First-principles data

Task: estimate the GGA-PBEsol result for Al5Ga5CdO16 [Cm].
Answer: bulk modulus 185 GPa

Task: estimate the GGA-PBEsol result for SnZr3N [Cmcm].
Answer: bulk modulus 146 GPa

Task: estimate the HSE result for InTa7 [Cmmm].
Answer: bulk modulus 184 GPa

Q: What does r²SCAN give for V3Cr3Ge2 [R32]?
A: The bulk modulus is 226 GPa.